{"formula": "Si-doped Σ7 (0001) twist grain boundary of hcp Ru", "case": "GB solute coverage = 0.75 atoms nm⁻²", "xc": "DFT (r2SCAN)", "remark": "this method missed its lab check", "ΔE_seg of the lowest-energy segregation site vs. the most stable bulk Ru site (negative = favourable) [eV]": -0.62}